{"compound": "Sc2V3O8", "space_group": "C2/m", "system": "(100) surface, 9.9 Å film", "method": "r2SCAN", "surface energy per unit area [J/m²]": 1.68}
{"compound": "Mn3Si4", "space_group": "I4/mmm", "system": "(101) surface, 8.5 Å film", "method": "r2SCAN+rVV10", "remark": "doubtful: it includes the strain energy of another functional's geometry", "surface energy per unit area [J/m²]": 2.13}
{"compound": "tetragonal AgCu3", "space_group": "P4/mmm", "system": "(1 1 0) slab, 3.8 Å film", "method": "EAM (force field)", "surface energy per unit area [J/m²]": 1.21}
{"compound": "monoclinic cobalt phosphosulfide", "space_group": "P21/c", "system": "(1 1 0) slab, 11.3 Å film", "method": "HISS", "remark": "doubtful: it includes the strain energy of another functional's geometry", "surface energy per unit area [J/m²]": 2.13}
{"compound": "MgZn2Te3", "space_group": "Cc", "system": "(010) surface, 6.6 Å film", "method": "HSE06", "surface energy per unit area [J/m²]": 0.33}
{"compound": "monoclinic Ba2GeNAs", "space_group": "P21/m", "system": "(0 1 0) slab, 10.4 Å film", "method": "optPBE-vdW", "remark": "doubtful: it includes the strain energy of another functional's geometry", "surface energy per unit area [J/m²]": 0.50}
{"compound": "monoclinic K5AuCl4", "space_group": "C2/m", "system": "(1 0 0) slab, 12.9 Å film", "method": "PBEsol", "surface energy per unit area [J/m²]": 0.32}
{"compound": "tetragonal RbNaS", "space_group": "P4/nmm", "system": "(1 0 0) slab, 11.6 Å film", "method": "PBEsol", "surface energy per unit area [J/m²]": 0.39}
{"compound": "tetragonal Ir5ZnAl4", "space_group": "P4/mmm", "system": "(1 1 0) slab, 8.4 Å film", "method": "GAM", "remark": "doubtful: it includes the strain energy of another functional's geometry", "surface energy per unit area [J/m²]": 2.50}
{"compound": "orthorhombic Au2InSn", "space_group": "Pmmn", "system": "(1 0 0) slab, 4.2 Å film", "method": "PET-OMAD-S (machine-learned potential)", "surface energy per unit area [J/m²]": 0.71}
{"compound": "Zn2STe", "space_group": "R3m", "system": "(11-20) surface, 8.1 Å film", "method": "LDA", "remark": "doubtful: it includes the strain energy of another functional's geometry", "surface energy per unit area [J/m²]": 0.36}
{"compound": "CoPdNi", "space_group": "C2/m", "system": "(100) surface, 5.3 Å film", "method": "HSE06", "remark": "doubtful: it includes the strain energy of another functional's geometry", "surface energy per unit area [J/m²]": 1.30}
{"compound": "Ti2Al", "space_group": "P63/mmc", "system": "(10-10) surface, 3.9 Å film", "method": "MEAM (force field)", "surface energy per unit area [J/m²]": 1.56}
{"compound": "tetragonal Sc2RuZn4", "space_group": "P4/nmm", "system": "(1 0 0) slab, 13.4 Å film", "method": "r2SCAN", "surface energy per unit area [J/m²]": 1.58}
{"compound": "trigonal MgCd2STe2", "space_group": "P3m1", "system": "(11-20) slab, 4.4 Å film", "method": "HSE06", "surface energy per unit area [J/m²]": 0.22}
{"compound": "monoclinic Y2PtGa2", "space_group": "C2/m", "system": "(0 1 0) slab, 8.5 Å film", "method": "r2SCAN+D3(BJ)", "remark": "doubtful: the cells may differ in a second way, such as a distortion that only some of them made, so their differences needn't come from the stated change", "surface energy per unit area [J/m²]": 1.74}
{"compound": "tetragonal AuCuIn", "space_group": "I4/mmm", "system": "(0 0 1) slab, 20.4 Å film", "method": "HSE06", "remark": "doubtful: it includes the strain energy of another functional's geometry", "surface energy per unit area [J/m²]": 0.71}
{"compound": "rhombohedral WPd4", "space_group": "R-3m", "system": "(10-11) slab, 9.5 Å film", "method": "HSE06", "remark": "doubtful: it includes the strain energy of another functional's geometry", "surface energy per unit area [J/m²]": 1.87}
{"compound": "tetragonal Pd5Ag4", "space_group": "I4/mmm", "system": "(1 0 0) slab, 16.8 Å film", "method": "LDA", "remark": "doubtful: it includes the strain energy of another functional's geometry", "surface energy per unit area [J/m²]": 2.05}
{"compound": "tetragonal SrSiAs2", "space_group": "I-42d", "system": "(1 1 0) slab, 10.1 Å film", "method": "PBEsol", "surface energy per unit area [J/m²]": 0.58}
{"compound": "tetragonal Y2SiSe", "space_group": "I41/amd", "system": "(1 0 1) slab, 10.3 Å film", "method": "MS0", "remark": "doubtful: it includes the strain energy of another functional's geometry", "surface energy per unit area [J/m²]": 0.89}
{"compound": "tetragonal CoAgAl2", "space_group": "I-4m2", "system": "(1 0 0) slab, 9.1 Å film", "method": "r2SCAN+rVV10", "surface energy per unit area [J/m²]": 1.93}
{"compound": "tetragonal V5Sb4", "space_group": "I4/m", "system": "(1 1 0) slab, 13.8 Å film", "method": "r2SCAN", "surface energy per unit area [J/m²]": 0.56}
{"compound": "trigonal UCu2P2", "space_group": "P-3m1", "system": "(11-20) slab, 3.8 Å film", "method": "r2SCAN", "surface energy per unit area [J/m²]": 1.14}
{"compound": "Zr3Ti3SiAs2", "space_group": "P-62m", "system": "(10-10) surface, 6.0 Å film", "method": "MACE-MPA-0 (machine-learned potential)", "surface energy per unit area [J/m²]": 1.61}
{"compound": "NbMo", "space_group": "Pm-3m", "system": "(110) surface, 6.8 Å film", "method": "PBEsol", "surface energy per unit area [J/m²]": 2.97}
{"compound": "tetragonal Ni4Si", "space_group": "I4/m", "system": "(1 1 0) slab, 11.5 Å film", "method": "mBEEF", "remark": "doubtful: it includes the strain energy of another functional's geometry", "surface energy per unit area [J/m²]": 2.48}
{"compound": "tetragonal TaW6", "space_group": "I4/mmm", "system": "(1 0 0) slab, 6.3 Å film", "method": "HSE03", "remark": "doubtful: it includes the strain energy of another functional's geometry", "surface energy per unit area [J/m²]": 4.33}
{"compound": "monoclinic Ca2Zr3O8", "space_group": "C2/m", "system": "(1 0 0) slab, 15.7 Å film", "method": "LDA", "remark": "doubtful: it includes the strain energy of another functional's geometry", "surface energy per unit area [J/m²]": 0.91}
{"compound": "hexagonal CaLaPt4In2", "space_group": "P-6m2", "system": "(11-20) slab, 9.2 Å film", "method": "HSE06", "remark": "doubtful: it includes the strain energy of another functional's geometry", "surface energy per unit area [J/m²]": 1.07}
{"compound": "tetragonal CaMnAsH", "space_group": "P4/nmm", "system": "(1 0 0) slab, 7.6 Å film", "method": "LDA", "remark": "doubtful: it includes the strain energy of another functional's geometry", "surface energy per unit area [J/m²]": 1.43}
{"compound": "orthorhombic Nb2WTiO8", "space_group": "Cmmm", "system": "(1 0 0) slab, 6.8 Å film", "method": "HSEsol", "remark": "doubtful: it includes the strain energy of another functional's geometry", "surface energy per unit area [J/m²]": 0.95}